First-principles data

When OH adsorbed on α-Al2O3(1-102) fluorinated to 8.2 terminal (μ1) F and 8.2 bridging F per nm² (0.82 intact molecules per nm²) is calculated with r²SCAN+rVV10 (remark: the gap nearly closes, so it's sensitive to the cell and method; the surface is metastable, as it has a lower form; a bond of the surface opens), the shortest bond from adsorbate O to surface Al is 1.83 Å and the largest adsorption-induced change in O-H bond length is -0.010 Å. We ran DFT (r2SCAN) on a bromine atom occupying an oxygen lattice site in tetragonal perovskite PTO (Wyckoff 1b site, 1-fold coordinated by Ti, mean neighbour distance 1.76 Å) and found that its shortest Br–Ti separation, defect charge 0 is 2.48 Å and its Δr(Br) from the lattice site, q = 0 is 0.01 Å. We ran harmonic transition-state theory on RPBE//rev-vdW-DF2 on the reaction RhCl(CO)* → Rh(CO)* + Cl* on Rh(100) and found that its log10 of the forward rate coefficient in s⁻¹ at 200 °C is 8.7, its log10 of the forward rate coefficient in s⁻¹ at 300 °C is 9.3, its log10 of the forward rate coefficient in s⁻¹ at 400 °C is 9.7 and its lg(k_rev/s⁻¹) at 300 °C, site-normalised, unit coverages is 11.4. We ran DFT (r2SCAN) on an O atom (bonded to 3 In; to 4 In without the defect; 1.90 Å from the defect) at an O vacancy (charge 0; the missing O was bonded to 3 In; nearest metals In at 1.9 Å, In at 2.0 Å, In at 2.3 Å, In at 2.5 Å and In at 3.4 Å) in non-crystalline In2O3 (remark: not checked against measurements; a learned potential made the glass; it may ionize in a larger cell; includes a lasting rearrangement of the glass; with the core hole its sign may differ) and found that its initial-state chemical shift of the O 1s binding energy from its mean in the defect-free film is 0.06 eV and its initial-state chemical shift of the O 1s XPS binding energy from the same atom's defect-free value is 0.31 eV. When a substrate-free film of 6 cation layers cut parallel to (0001) from a wurtzite-type ZnO crystal (P63mc) (2×2 lateral cell of 36 Å², positive face decorated with OH⁻ and negative face with H⁺, 2 per face per cell) is calculated with one-shot HSE06 on r²SCAN+rVV10 orbitals and geometries (remark: not checked against measurements; sensitive to the arrangement of H; the k-mesh can miss a band edge), the electron affinity E_vac − E_C (bulk E_C, surface with positive bound polarization charge) is 2.80 eV and the electron affinity of the P− face measured from the bulk E_C is 3.33 eV. When [Pt(NO3)2(H2O)2](aq) (square planar, singlet, ligand bound by 2 O; ligand, in any protonation state: nitrate) is calculated with ωB97M-V/SMD//B3LYP-D4 with no outer waters, the HOMO level is -10.045 eV, the lowest virtual orbital energy ε_L (possibly a diffuse state) is 0.257 eV, the continuum-model energy of solvation is -94.3 kJ mol⁻¹ and the dipole moment is 13.50 D. When an H at an O vacancy site in amorphous In Nb oxide with In and Nb in the atomic ratio 5:1 (site mean, E_F set to the CBM, μ values = ½E(O2) and ½E(H2)) is calculated with hybrid DFT (HSE06) (remark: a learned potential made the glass; not checked against measurements; single trapped electrons weren't searched, and may be lower in hybrids), the formation energy in charge state +1 is 3.04 eV. When the gas-phase protolysis Si(CH3)4 + CH3C(O)OH → Si(CH3)3(OC(CH3)(O)) + CH4 is calculated with ωB97M-V//ωB97X-D3(BJ), the ΔH of reaction at 298 K is -108.8 kJ mol⁻¹, the reaction Gibbs free energy (T = 100 °C, p = 1 bar) is -103.7 kJ mol⁻¹, the reaction Gibbs free energy (T = 200 °C, p = 1 bar) is -101.7 kJ mol⁻¹, the reaction Gibbs free energy (T = 300 °C, p = 1 bar) is -99.5 kJ mol⁻¹ and the reaction Gibbs free energy (T = 400 °C, p = 1 bar) is -97.2 kJ mol⁻¹. When the protolysis reaction RuF5(g) + (CH3)3CNH2(g) → Ru((CH3)3CNH)F4(g) + HF(g) is calculated with ωB97M-V//ωB97X-D3(BJ) (remark: this method missed its lab check on activation energies; spin-contaminated), the ΔH‡ (298 K, doublet path, vs. separated reactants) is -40.0 kJ mol⁻¹. We ran hybrid DFT (HSE06) on the fluorine–hydrogen complex (F_O–H_i) in quartz (silica) (space group P3221, no. 154) (total magnetization (μB): 1 for q = -1, 0 for q = -2) (remark: it has rearranged away from the named sites; one charge is never the lowest (negative U); the pair isn't bound at some charges; one vibration describes it poorly; such barriers missed their lab check, and real ones can be far lower) and found that its classical electron capture barrier at charge -1 from the configuration coordinate diagram is 0.04 eV, its non-radiative electron-capture barrier by Marcus theory, starting from charge state -1 is 0.02 eV and its Marcus barrier for hole capture in charge state -2 is 2.41 eV. When migration of the cadmium interstitial in tetragonal molybdenum disilicide (space group I4/mmm, no. 139) is calculated with optB86b-vdW on r²SCAN geometries (remark: not checked against measurements; may not be converged with the cell's size; a lower, disordered structure isn't counted), the formation energy of the highest transition state for Cd migration, referenced to bulk Cd is 8.00 eV. We ran harmonic transition-state theory on optB88-vdW//rev-vdW-DF2 on the reaction CO* → C* + O* on Al/Co-terminated CoAl(110) precovered with 6.6 O per nm² (periodic surface cell of 0.91 square nanometres) (remark: the same calculation in rev-vdW-DF2 missed its lab check on clean surfaces' barriers; the program warned about an electronic state) and found that its log10 of the forward rate coefficient in s⁻¹ at 200 °C is -4.0, its log10 of the forward rate coefficient in s⁻¹ at 300 °C is -1.2 and its log10 of the forward rate coefficient in s⁻¹ at 400 °C is 0.8.